Computed values

When the Si_Ga–Mn_Ga center in hexagonal gallium nitride (charge 0, spin 5/2, about Cs symmetry, nucleus: Ga with 4 N at 1.91 to 1.97 Å, 3.19 Å from the atom with the most spin, mean of 2 alike) is calculated with PBEsol on HSE06 geometries, the e²qQ/h for ⁶⁹Ga is -10.2 MHz and the spin density integrated over the atom's Voronoi cell is 0.011 electrons.

When the V_Ga–Ca_Ga center in beta-gallium oxide (No. 12) (charge -1, spin 1/2, on the Ga site with 4 O at a mean 1.84 Å and the Ga site with 6 O at a mean 2.00 Å, about C1 symmetry, nucleus: Ga with 6 O at 1.93 to 2.18 Å, 2.18 Å from the atom with the most spin) is calculated with r2SCAN on HSE06 geometries, the e²qQ/h for ⁶⁹Ga is 21.2 MHz and the spin density integrated over the atom's Voronoi cell is 0.001 electrons.